Simulation summary

Y4BiIn3(AsO4)8 [I-42m] by r2SCAN meta-GGA -> r2SCAN electronic dielectric constant 3.64